Calculated properties

| crystal | space group | system | method | remark | ²⁷Al quadrupolar coupling constant [MHz] | EFG asymmetry (Vxx − Vyy)/Vzz | net unpaired spin inside the atomic Voronoi polyhedron [electrons] | PAW-sphere s spin population of the atom [electrons] | PAW-sphere p spin population of the atom [electrons] | integrated d spin density inside the atomic PAW sphere [electrons] |
|---|---|---|---|---|---|---|---|---|---|---|
| wurtzite AlN | P63mc | C on N's site next to Ca on Al's site, charge +1, spin 1/2, about Cs symmetry, nucleus: Al with 3 N at 1.87 Å and 1 C at 1.97 Å, 3.3 Å from the atom with the most spin | hybrid DFT (HSE06) | this charge is never the stable one | 4.09 | 0.43 | 0.001 | 0.001 | -0.002 | -0.002 |